Computed values

## the reaction Rh(C2H4)2Cp(g) + 1/4 CH3OH(g) → Rh(s) + 2 C2H4(g) + 5/2 C2H2(g) + 1/4 CO(g) + 1/2 H2(g)
RPBE//rev-vdW-DF2 results
remark: this method missed its lab check, putting depositions too far uphill
ΔE_rxn (electronic): 5.19 eV
ΔrG at 200 °C, pi = 1 bar for every gas: 1.74 eV
ΔrG at 300 °C, pi = 1 bar for every gas: 1.11 eV
ΔrG at 400 °C, pi = 1 bar for every gas: 0.47 eV

## Ta at the Mo(110)/N-terminated wurtzite AlN(000-1) coincidence interface, one solute atom per 0.84 nm², matched at 6:5 surface cells, rotated by 19.5°, AlN strained by 1.4% and -0.6%
RPBE results
remark: the same calculation in r2SCAN missed its lab check; an idealized interface, with no sites tried inside the AlN
solute-induced change in the work of separation per solute atom in the Rice-Wang model, solute on the Mo side after fracture (negative = embrittling): 0.19 eV

## wurtzite AlN (P63mc), vacancy of Al next to interstitial H, in its lowest form at each charge
HSE06 results
remark: the spin is unsure; not checked against measurements
Ω_rel at q = 0: 3.8 Å³
dE_f/dε for biaxial strain in the (001) plane, tension positive, q = 0: -78 meV/%
lowest slope of formation energy vs. tensile strain among defect orientations, uniaxial stress along [100], charge 0: -33 meV/%
strain derivative of the defect formation energy for uniaxial stress along [100] (tensile strain positive), charge state 0, maximum over defect orientations: -17 meV/%

## gas-phase reaction PH2Ph → PH + C6H6
transition-state theory on ωB97M(2)//PBE0-D3(BJ) results
remark: not checked against measurements; a structure keeps a stray imaginary mode; the products need a change of spin
log10 of the high-pressure-limit unimolecular rate constant k∞ in s⁻¹ at 200 °C: -16.0
log10 of the high-pressure-limit unimolecular rate constant k∞ in s⁻¹ at 300 °C: -10.8
log10 of the high-pressure-limit unimolecular rate constant k∞ in s⁻¹ at 400 °C: -7.2

## bare Ru(0001), reaction HfCp(NMe2)3 → C11H22HfN3* + H* (by C-H scission; HfCp(NMe2)3 = (cyclopentadienyl)tris(dimethylamido)hafnium) at a full inhibitor layer of acetic acid (bound by AcOH → C2H3O2* + ½ H2; 7.6 per nm²), 1.57 nm² cell, gas at 10 Pa
transition-state theory on rev-vdW-DF2//r2SCAN+rVV10 results
remark: not checked against measurements; from a constrained structure, not a true saddle; the inhibitors move aside, over an unknown barrier; with estimated vibrations
Arrhenius Ea of the reaction from the adsorbed state at 250 °C: 4.52 eV
lg(k/s⁻¹) for the reaction starting from the adsorbed state, 250 °C: -35.2
log10 of the reactive sticking coefficient at 250 °C: -50.6

## non-crystalline SiO2 with 4.1 surface OH groups per square nanometer, reaction O-H* + MoCl5 → O-MoCl4* + HCl at a full inhibitor layer of 1,2,4-triazole (bound by triazole + OH* → C2H2N3* + H2O; 3.4 per nm²), 1.45 nm² cell
optB88-vdW//r2SCAN+rVV10 results
remark: not checked against measurements; one patch of a glass that a learned potential made; the slab has a lower form
ΔETS (vs. separated reactants): 1.90 eV
activation energy from the adsorbed state: 3.46 eV
inhibitor-induced shift in transition-state energy (inhibited minus uninhibited surface, each at its best site): 2.52 eV
energy of the adsorbed products relative to the separated reactants: 0.23 eV
overall energy change of reaction from isolated reactants to isolated products: 0.72 eV

## HfZrO4 (Pc), Pt on Hf's site, net spin 1 μB at charge -1 and 0 μB at charge -2, in a metastable form at charge -1
DD-r2SCAN results
remark: such values missed their lab check
vertical emission energy for radiative electron capture at charge state -1: 2.56 eV
vertical defect-to-conduction-band transition energy, initial charge -2: 4.99 eV

## clean β-Si3N4(0001) slab, C atom (in C3H9Si; bonded to 3 H and Si; C-Si 1.87 Å) of the adsorbed product of the step SiMe3(NMe2) → SiMe3* + NMe2*, coverage 0.67 per nm²
HSE06 ΔSCF on r2SCAN+rVV10 geometries results
remark: not checked against measurements; the surface is metastable, as it has a lower form; the product may have lower forms
EB(C 1s) − EB(C 1s of C bonded to 3 H and one Si in SiMe3(NMe2) gas): 0.06 eV

## ZrO2 (Pca21), In on Zr's site
r2SCAN with HSE06 band edges + a polaron self-interaction correction results
remark: a charge may not be stable; the host's gap may be too narrow; the carriers probably lie mostly on the host's atoms; this method missed its lab check
(+1/0) level relative to the valence band maximum: 0.70 eV
(+1/0) level's depth below the conduction band minimum: 4.80 eV
(0/-1) level relative to the valence band maximum: 0.80 eV
(0/-1) level's depth below the conduction band minimum: 4.70 eV

## amorphous In-Ga-Zn-O (In:Ga:Zn = 4:2:3), O atom (bonded to 2 In and 1 Zn; to 2 In and 2 Zn without the defect; 2.23 Å from the defect) at interstitial H (charge -1; as a hydroxyl; nearest metals Zn at 2.3 Å, Zn at 2.3 Å, Zn at 2.5 Å, In at 2.7 Å and In at 3.1 Å)
r²SCAN results
remark: not checked against measurements; a learned potential made the glass; it may ionize in a larger cell; metals trap two of the electrons, and in HSE06 such forms are almost never as stable as charge +1; without the cell's charged background, about 0.2 eV higher per unit of positive charge; with the core hole its sign may differ
initial-state O 1s binding energy relative to the average for oxygen in the defect-free film: -0.83 eV
O 1s binding energy shift in the initial-state approximation, relative to the same atom without the defect: -1.18 eV

## pyridine adsorbed on bare β-Ga2O3(010), coverage 0.73 per nm², intact
ωB97M-V//r2SCAN+rVV10 results
remark: the surface is metastable, as it has a lower form
energy of adsorption, negative when adsorption is favorable: -2.17 eV

## H-covered Si(110) with one adatom bound to each topmost Si, etch step (*Si)(*SiH)2SiH + HCl(g) → (*Si)(*SiH)2SiCl + H2(g) (HCl replacing H), 1.25 nm² cell
transition-state theory on HSE06-D3(BJ)//r2SCAN+rVV10 with a ωB97M-V cluster correction results
remark: r2SCAN+rVV10 missed its lab check on barriers
decadic logarithm of the barrier-crossing frequency per vacant site in s⁻¹ from the gas at 1 Torr and 25 °C: -20.7
decadic logarithm of the barrier-crossing frequency per vacant site in s⁻¹ from the gas at 1 Torr and 250 °C: -10.3
decadic logarithm of the barrier-crossing frequency per vacant site in s⁻¹ from the gas at 1 Torr and 600 °C: -4.7
log10(k/s⁻¹) for barrier crossing from the adsorbed state at 25 °C: -13.7

## the aqueous cleavage of the Si-N bond of SiF3-NHSiH3 (a cluster model of silicon nitride) by OH⁻ with N(CH3)4⁺, 3 further explicit waters, etchant at 1 mol/L, its parts already together, associative path
ωB97M-V/SMD//B3LYP-D4 results
remark: this method missed its lab check; in ωB97M-V/SMD it lies below a neighboring minimum, so is no barrier from that side
Gibbs free energy of TS3 (H transfer) relative to the separated reactants at 25 °C: -32.3 kJ/mol
Gibbs free energy of the fourth transition state (Si-N bond cleavage) relative to the separated reactants at 25 °C: -41.5 kJ/mol

## gas-phase electron-impact dissociative ionization e + RuH(PF3)3 → Ru(PF3)3⁺ + H + 2e
B2GP-PLYP-D3(BJ)//ωB97X-D3(BJ) results
remark: not checked against measurements
0 K thermochemical threshold energy: 10.25 eV

## interstitial H at the Σ5 (210)[001] symmetric tilt grain boundary in fluorite NiSi2, one solute atom per 1.30 nm²
PBEsol results
remark: not checked against measurements; the cut leaves faces that lie above the crystal's plain ones
change in ideal work of separation per segregant atom, Rice-Wang thermodynamic model, segregant at its most favourable site on either fracture surface (negative if embrittling): -0.70 eV

## amorphous oxide of Ga and Zn in the atomic ratio 1:5, O atom (bonded to 4 Zn; 3.12 Å from the defect) at interstitial H (charge +1; as a hydroxyl; nearest metals Zn at 2.4 Å, Zn at 2.5 Å, Zn at 2.5 Å, Zn at 2.6 Å and Zn at 2.6 Å)
r²SCAN results
remark: not checked against measurements; a learned potential made the glass; without the cell's charged background, about 0.2 eV higher per unit of positive charge; with the core hole its sign may differ
initial-state O 1s binding energy relative to the average for oxygen in the defect-free film: 0.15 eV
O 1s binding energy shift in the initial-state approximation, relative to the same atom without the defect: 0.13 eV